## gaseous SnH2, name: tin dihydride
binary-encounter-Bethe (BEB) theory on Hartree-Fock orbitals with an ωB97M-V threshold results
remark: not checked against measurements
total electron-impact ionization cross section at 10 eV: 0.329 Å²
total electron-impact ionization cross section at 12 eV: 1.05 Å²
total electron-impact ionization cross section at 15 eV: 2.22 Å²
total electron-impact ionization cross section at 20 eV: 3.70 Å²
total electron-impact ionization cross section at 30 eV: 5.24 Å²
total electron-impact ionization cross section at 50 eV: 5.79 Å²

## gaseous OsS, name: osmium monosulfide
binary-encounter-Bethe (BEB) theory on Hartree-Fock orbitals with an ωB97M-V threshold results
remark: not checked against measurements; Hartree-Fock's electronic state may differ from DFT's
total electron-impact ionization cross section at 10 eV: 0.280 Å²
total electron-impact ionization cross section at 12 eV: 1.33 Å²
total electron-impact ionization cross section at 15 eV: 2.90 Å²
total electron-impact ionization cross section at 20 eV: 5.23 Å²
total electron-impact ionization cross section at 30 eV: 7.86 Å²
total electron-impact ionization cross section at 50 eV: 9.50 Å²

## gaseous SnCl2(CO), name: carbonyldichlorotin
binary-encounter-Bethe (BEB) theory on Hartree-Fock orbitals with an ωB97M-V threshold results
remark: not checked against measurements
total electron-impact ionization cross section at 10 eV: 0.0248 Å²
total electron-impact ionization cross section at 12 eV: 0.431 Å²
total electron-impact ionization cross section at 15 eV: 2.09 Å²
total electron-impact ionization cross section at 20 eV: 5.05 Å²
total electron-impact ionization cross section at 30 eV: 9.08 Å²
total electron-impact ionization cross section at 50 eV: 12.2 Å²

## gaseous MoMeCl, name: chloro(methyl)molybdenum
binary-encounter-Bethe (BEB) theory on Hartree-Fock orbitals with an ωB97M-V threshold results
remark: not checked against measurements; Hartree-Fock's electronic state may differ from DFT's
total electron-impact ionization cross section at 10 eV: 0.213 Å²
total electron-impact ionization cross section at 12 eV: 0.742 Å²
total electron-impact ionization cross section at 15 eV: 2.34 Å²
total electron-impact ionization cross section at 20 eV: 5.21 Å²
total electron-impact ionization cross section at 30 eV: 8.68 Å²
total electron-impact ionization cross section at 50 eV: 11.2 Å²

## gaseous Pb(OH)3, name: trihydroxolead
binary-encounter-Bethe (BEB) theory on Hartree-Fock orbitals with an ωB97M-V threshold results
remark: not checked against measurements; too low, as an outer core shell is left out
total electron-impact ionization cross section at 10 eV: 0.0221 Å²
total electron-impact ionization cross section at 12 eV: 0.170 Å²
total electron-impact ionization cross section at 15 eV: 0.784 Å²
total electron-impact ionization cross section at 20 eV: 2.45 Å²
total electron-impact ionization cross section at 30 eV: 5.21 Å²
total electron-impact ionization cross section at 50 eV: 7.70 Å²

## gaseous RuHF, name: fluorohydridoruthenium
binary-encounter-Bethe (BEB) theory on Hartree-Fock orbitals with an ωB97M-V threshold results
remark: not checked against measurements; Hartree-Fock's electronic state may differ from DFT's; a ground state's spin is unsure
total electron-impact ionization cross section at 10 eV: 0.0130 Å²
total electron-impact ionization cross section at 12 eV: 0.189 Å²
total electron-impact ionization cross section at 15 eV: 0.704 Å²
total electron-impact ionization cross section at 20 eV: 1.94 Å²
total electron-impact ionization cross section at 30 eV: 3.80 Å²
total electron-impact ionization cross section at 50 eV: 5.36 Å²

## gaseous GeCl2(NMe2)2, name: dichlorobis(dimethylamino)germane
binary-encounter-Bethe (BEB) theory on Hartree-Fock orbitals with an ωB97M-V threshold results
remark: not checked against measurements
total electron-impact ionization cross section at 10 eV: 0.192 Å²
total electron-impact ionization cross section at 12 eV: 0.680 Å²
total electron-impact ionization cross section at 15 eV: 2.55 Å²
total electron-impact ionization cross section at 20 eV: 7.68 Å²
total electron-impact ionization cross section at 30 eV: 15.5 Å²
total electron-impact ionization cross section at 50 eV: 22.1 Å²

## gaseous GeHMeCl, name: chlorohydrido(methyl)germanium
binary-encounter-Bethe (BEB) theory on Hartree-Fock orbitals with an ωB97M-V threshold results
remark: not checked against measurements
total electron-impact ionization cross section at 10 eV: 0.227 Å²
total electron-impact ionization cross section at 12 eV: 0.538 Å²
total electron-impact ionization cross section at 15 eV: 1.70 Å²
total electron-impact ionization cross section at 20 eV: 4.11 Å²
total electron-impact ionization cross section at 30 eV: 7.33 Å²
total electron-impact ionization cross section at 50 eV: 9.67 Å²

## gaseous PhCOOH, name: benzoic acid
binary-encounter-Bethe (BEB) theory on Hartree-Fock orbitals with an ωB97M-V threshold results
remark: not checked against measurements
total electron-impact ionization cross section at 10 eV: 0.118 Å²
total electron-impact ionization cross section at 12 eV: 0.750 Å²
total electron-impact ionization cross section at 15 eV: 1.97 Å²
total electron-impact ionization cross section at 20 eV: 4.82 Å²
total electron-impact ionization cross section at 30 eV: 9.84 Å²
total electron-impact ionization cross section at 50 eV: 14.6 Å²

## gaseous WSCl2, name: dichlorosulfidotungsten
binary-encounter-Bethe (BEB) theory on Hartree-Fock orbitals with an ωB97M-V threshold results
remark: not checked against measurements; Hartree-Fock's electronic state may differ from DFT's; a ground state's spin is unsure
total electron-impact ionization cross section at 10 eV: 0.110 Å²
total electron-impact ionization cross section at 12 eV: 0.396 Å²
total electron-impact ionization cross section at 15 eV: 1.96 Å²
total electron-impact ionization cross section at 20 eV: 5.53 Å²
total electron-impact ionization cross section at 30 eV: 9.91 Å²
total electron-impact ionization cross section at 50 eV: 13.2 Å²

## gaseous AlMe2(hfac), name: (hexafluoroacetylacetonato)dimethylaluminium
binary-encounter-Bethe (BEB) theory on Hartree-Fock orbitals with an ωB97M-V threshold results
remark: not checked against measurements
total electron-impact ionization cross section at 10 eV: 0.0604 Å²
total electron-impact ionization cross section at 12 eV: 0.398 Å²
total electron-impact ionization cross section at 15 eV: 1.51 Å²
total electron-impact ionization cross section at 20 eV: 4.68 Å²
total electron-impact ionization cross section at 30 eV: 11.6 Å²
total electron-impact ionization cross section at 50 eV: 19.0 Å²

## gaseous Ta(NEt)I3, name: (ethylimido)triiodotantalum
binary-encounter-Bethe (BEB) theory on Hartree-Fock orbitals with an ωB97M-V threshold results
remark: not checked against measurements; Hartree-Fock's electronic state may differ from DFT's
total electron-impact ionization cross section at 10 eV: 0.361 Å²
total electron-impact ionization cross section at 12 eV: 2.04 Å²
total electron-impact ionization cross section at 15 eV: 6.38 Å²
total electron-impact ionization cross section at 20 eV: 12.9 Å²
total electron-impact ionization cross section at 30 eV: 20.6 Å²
total electron-impact ionization cross section at 50 eV: 25.7 Å²

## gaseous Sn(nBu)Cl2, name: butyldichlorotin
binary-encounter-Bethe (BEB) theory on Hartree-Fock orbitals with an ωB97M-V threshold results
remark: not checked against measurements
total electron-impact ionization cross section at 10 eV: 0.215 Å²
total electron-impact ionization cross section at 12 eV: 0.561 Å²
total electron-impact ionization cross section at 15 eV: 2.68 Å²
total electron-impact ionization cross section at 20 eV: 7.49 Å²
total electron-impact ionization cross section at 30 eV: 14.1 Å²
total electron-impact ionization cross section at 50 eV: 19.4 Å²

## gaseous SnCl3(NHtBu), name: (tert-butylamido)trichlorotin
binary-encounter-Bethe (BEB) theory on Hartree-Fock orbitals with an ωB97M-V threshold results
remark: not checked against measurements
total electron-impact ionization cross section at 10 eV: 0.0819 Å²
total electron-impact ionization cross section at 12 eV: 0.352 Å²
total electron-impact ionization cross section at 15 eV: 2.17 Å²
total electron-impact ionization cross section at 20 eV: 7.74 Å²
total electron-impact ionization cross section at 30 eV: 15.8 Å²
total electron-impact ionization cross section at 50 eV: 22.7 Å²

## gaseous NiPr2, name: diisopropylaminyl radical
binary-encounter-Bethe (BEB) theory on Hartree-Fock orbitals with an ωB97M-V threshold results
remark: not checked against measurements
total electron-impact ionization cross section at 10 eV: 0.106 Å²
total electron-impact ionization cross section at 12 eV: 0.334 Å²
total electron-impact ionization cross section at 15 eV: 1.43 Å²
total electron-impact ionization cross section at 20 eV: 5.17 Å²
total electron-impact ionization cross section at 30 eV: 11.1 Å²
total electron-impact ionization cross section at 50 eV: 16.2 Å²

## gaseous WH2Cl2, name: dichlorodihydridotungsten
binary-encounter-Bethe (BEB) theory on Hartree-Fock orbitals with an ωB97M-V threshold results
remark: not checked against measurements; Hartree-Fock's electronic state may differ from DFT's
total electron-impact ionization cross section at 10 eV: 0.117 Å²
total electron-impact ionization cross section at 12 eV: 0.316 Å²
total electron-impact ionization cross section at 15 eV: 1.29 Å²
total electron-impact ionization cross section at 20 eV: 4.29 Å²
total electron-impact ionization cross section at 30 eV: 8.05 Å²
total electron-impact ionization cross section at 50 eV: 10.9 Å²

## gaseous HNMe2, name: dimethylamine
binary-encounter-Bethe (BEB) theory on Hartree-Fock orbitals with an ωB97M-V threshold results
remark: not checked against measurements
total electron-impact ionization cross section at 10 eV: 0.152 Å²
total electron-impact ionization cross section at 12 eV: 0.445 Å²
total electron-impact ionization cross section at 15 eV: 0.984 Å²
total electron-impact ionization cross section at 20 eV: 2.65 Å²
total electron-impact ionization cross section at 30 eV: 5.33 Å²
total electron-impact ionization cross section at 50 eV: 7.67 Å²

## gaseous OsOCl, name: chlorooxoosmium
binary-encounter-Bethe (BEB) theory on Hartree-Fock orbitals with an ωB97M-V threshold results
remark: not checked against measurements; Hartree-Fock's electronic state may differ from DFT's
total electron-impact ionization cross section at 10 eV: 0.0367 Å²
total electron-impact ionization cross section at 12 eV: 0.274 Å²
total electron-impact ionization cross section at 15 eV: 1.12 Å²
total electron-impact ionization cross section at 20 eV: 3.09 Å²
total electron-impact ionization cross section at 30 eV: 5.91 Å²
total electron-impact ionization cross section at 50 eV: 8.28 Å²

## gaseous PH(SiH3), name: hydrido(silyl)phosphorus
binary-encounter-Bethe (BEB) theory on Hartree-Fock orbitals with an ωB97M-V threshold results
remark: not checked against measurements
total electron-impact ionization cross section at 10 eV: 0.171 Å²
total electron-impact ionization cross section at 12 eV: 0.754 Å²
total electron-impact ionization cross section at 15 eV: 2.07 Å²
total electron-impact ionization cross section at 20 eV: 4.32 Å²
total electron-impact ionization cross section at 30 eV: 7.13 Å²
total electron-impact ionization cross section at 50 eV: 8.74 Å²

## gaseous GeCl2(SMe2), name: dichloro(dimethyl sulfide)germanium
binary-encounter-Bethe (BEB) theory on Hartree-Fock orbitals with an ωB97M-V threshold results
remark: not checked against measurements
total electron-impact ionization cross section at 10 eV: 0.251 Å²
total electron-impact ionization cross section at 12 eV: 0.909 Å²
total electron-impact ionization cross section at 15 eV: 3.24 Å²
total electron-impact ionization cross section at 20 eV: 7.60 Å²
total electron-impact ionization cross section at 30 eV: 13.6 Å²
total electron-impact ionization cross section at 50 eV: 18.2 Å²

## gaseous TaCl5(PMe3), name: pentachloro(trimethylphosphine)tantalum
binary-encounter-Bethe (BEB) theory on Hartree-Fock orbitals with an ωB97M-V threshold results
remark: not checked against measurements; Hartree-Fock's electronic state may differ from DFT's
total electron-impact ionization cross section at 10 eV: 0.0489 Å²
total electron-impact ionization cross section at 12 eV: 0.434 Å²
total electron-impact ionization cross section at 15 eV: 3.10 Å²
total electron-impact ionization cross section at 20 eV: 10.3 Å²
total electron-impact ionization cross section at 30 eV: 20.4 Å²
total electron-impact ionization cross section at 50 eV: 28.6 Å²

## gaseous SiCl2(NMe2)2, name: dichlorobis(dimethylamino)silane
binary-encounter-Bethe (BEB) theory on Hartree-Fock orbitals with an ωB97M-V threshold results
remark: not checked against measurements
total electron-impact ionization cross section at 10 eV: 0.372 Å²
total electron-impact ionization cross section at 12 eV: 0.998 Å²
total electron-impact ionization cross section at 15 eV: 2.87 Å²
total electron-impact ionization cross section at 20 eV: 8.00 Å²
total electron-impact ionization cross section at 30 eV: 15.8 Å²
total electron-impact ionization cross section at 50 eV: 22.4 Å²

## gaseous SiCl3(dmae), name: trichloro(2-dimethylaminoethoxy)silane
binary-encounter-Bethe (BEB) theory on Hartree-Fock orbitals with an ωB97M-V threshold results
remark: not checked against measurements
total electron-impact ionization cross section at 10 eV: 0.194 Å²
total electron-impact ionization cross section at 12 eV: 0.499 Å²
total electron-impact ionization cross section at 15 eV: 2.28 Å²
total electron-impact ionization cross section at 20 eV: 7.54 Å²
total electron-impact ionization cross section at 30 eV: 15.7 Å²
total electron-impact ionization cross section at 50 eV: 23.0 Å²

## gaseous WF4(OH), name: tetrafluoro(hydroxo)tungsten
binary-encounter-Bethe (BEB) theory on Hartree-Fock orbitals with an ωB97M-V threshold results
remark: not checked against measurements; Hartree-Fock's electronic state may differ from DFT's
total electron-impact ionization cross section at 10 eV: 0.0268 Å²
total electron-impact ionization cross section at 12 eV: 0.120 Å²
total electron-impact ionization cross section at 15 eV: 0.248 Å²
total electron-impact ionization cross section at 20 eV: 0.895 Å²
total electron-impact ionization cross section at 30 eV: 3.56 Å²
total electron-impact ionization cross section at 50 eV: 6.58 Å²

## gaseous RuI(CO)2, name: dicarbonyliodoruthenium
binary-encounter-Bethe (BEB) theory on Hartree-Fock orbitals with an ωB97M-V threshold results
remark: not checked against measurements; Hartree-Fock's electronic state may differ from DFT's
total electron-impact ionization cross section at 10 eV: 0.447 Å²
total electron-impact ionization cross section at 12 eV: 1.59 Å²
total electron-impact ionization cross section at 15 eV: 3.64 Å²
total electron-impact ionization cross section at 20 eV: 6.49 Å²
total electron-impact ionization cross section at 30 eV: 10.8 Å²
total electron-impact ionization cross section at 50 eV: 14.1 Å²

## gaseous MgCpBr, name: bromo(cyclopentadienyl)magnesium
binary-encounter-Bethe (BEB) theory on Hartree-Fock orbitals with an ωB97M-V threshold results
remark: not checked against measurements
total electron-impact ionization cross section at 10 eV: 0.277 Å²
total electron-impact ionization cross section at 12 eV: 1.49 Å²
total electron-impact ionization cross section at 15 eV: 3.74 Å²
total electron-impact ionization cross section at 20 eV: 7.54 Å²
total electron-impact ionization cross section at 30 eV: 12.6 Å²
total electron-impact ionization cross section at 50 eV: 16.4 Å²

## gaseous SiMe3(NHtBu), name: (tert-butylamino)trimethylsilane
binary-encounter-Bethe (BEB) theory on Hartree-Fock orbitals with an ωB97M-V threshold results
remark: not checked against measurements
total electron-impact ionization cross section at 10 eV: 0.293 Å²
total electron-impact ionization cross section at 12 eV: 0.705 Å²
total electron-impact ionization cross section at 15 eV: 2.45 Å²
total electron-impact ionization cross section at 20 eV: 8.02 Å²
total electron-impact ionization cross section at 30 eV: 16.2 Å²
total electron-impact ionization cross section at 50 eV: 23.1 Å²

## gaseous VEtCl3, name: trichloro(ethyl)vanadium
binary-encounter-Bethe (BEB) theory on Hartree-Fock orbitals with an ωB97M-V threshold results
remark: not checked against measurements; Hartree-Fock's electronic state may differ from DFT's
total electron-impact ionization cross section at 10 eV: 0.179 Å²
total electron-impact ionization cross section at 12 eV: 0.526 Å²
total electron-impact ionization cross section at 15 eV: 2.14 Å²
total electron-impact ionization cross section at 20 eV: 6.14 Å²
total electron-impact ionization cross section at 30 eV: 11.7 Å²
total electron-impact ionization cross section at 50 eV: 16.4 Å²

## gaseous AlMe3(AsH3), name: (arsine)trimethylaluminium
binary-encounter-Bethe (BEB) theory on Hartree-Fock orbitals with an ωB97M-V threshold results
remark: not checked against measurements
total electron-impact ionization cross section at 10 eV: 0.268 Å²
total electron-impact ionization cross section at 12 eV: 1.13 Å²
total electron-impact ionization cross section at 15 eV: 2.96 Å²
total electron-impact ionization cross section at 20 eV: 7.52 Å²
total electron-impact ionization cross section at 30 eV: 13.3 Å²
total electron-impact ionization cross section at 50 eV: 17.3 Å²

## gaseous Sc(SiH3)3, name: tris(silyl)scandium
binary-encounter-Bethe (BEB) theory on Hartree-Fock orbitals with an ωB97M-V threshold results
remark: not checked against measurements; Hartree-Fock's electronic state may differ from DFT's
total electron-impact ionization cross section at 10 eV: 0.666 Å²
total electron-impact ionization cross section at 12 eV: 1.84 Å²
total electron-impact ionization cross section at 15 eV: 4.88 Å²
total electron-impact ionization cross section at 20 eV: 9.57 Å²
total electron-impact ionization cross section at 30 eV: 15.3 Å²
total electron-impact ionization cross section at 50 eV: 18.3 Å²

## gaseous InMe3(thf), name: trimethyl(tetrahydrofuran)indium
binary-encounter-Bethe (BEB) theory on Hartree-Fock orbitals with an ωB97M-V threshold results
remark: not checked against measurements
total electron-impact ionization cross section at 10 eV: 0.625 Å²
total electron-impact ionization cross section at 12 eV: 1.41 Å²
total electron-impact ionization cross section at 15 eV: 3.40 Å²
total electron-impact ionization cross section at 20 eV: 8.53 Å²
total electron-impact ionization cross section at 30 eV: 16.2 Å²
total electron-impact ionization cross section at 50 eV: 23.0 Å²

## gaseous GaCl(NH2)2, name: diamidochlorogallium
binary-encounter-Bethe (BEB) theory on Hartree-Fock orbitals with an ωB97M-V threshold results
remark: not checked against measurements
total electron-impact ionization cross section at 10 eV: 0.0316 Å²
total electron-impact ionization cross section at 12 eV: 0.324 Å²
total electron-impact ionization cross section at 15 eV: 1.54 Å²
total electron-impact ionization cross section at 20 eV: 3.87 Å²
total electron-impact ionization cross section at 30 eV: 7.17 Å²
total electron-impact ionization cross section at 50 eV: 10.0 Å²